{"formula": "a 5-atom Ti cluster on bare TiN(100)", "case": "lowest form found, unreacted with the surface", "xc": "RPBE", "remark": "the same calculation in r2SCAN+rVV10 missed its lab check; the program warned about an electronic state", "energy to detach one atom as an isolated adatom [eV]": 1.26}
{"formula": "Cu_n (n = 6) on an α-cristobalite SiO2(101) slab with 4.9 surface Si-H bonds per nm²", "case": "most stable configuration found, no reaction with the surface", "xc": "r2SCAN+rVV10", "remark": "this method missed its lab check; rests on an intact structure that is metastable against reacting with the surface; the program warned about an electronic state", "energy to detach one atom as an isolated adatom [eV]": 3.06}